We ran PBEsol+D3 on monoclinic Ag$_4$Al$_3$GaS$_8$ (C2, #5) (remark: doubtful: it includes the strain energy of another functional's geometry) and found that its ΔH$_{mix}$ relative to AgGaS$_2$ (I-42d) and AgAlS$_2$ (I-42d) is 0.749 meV per atom.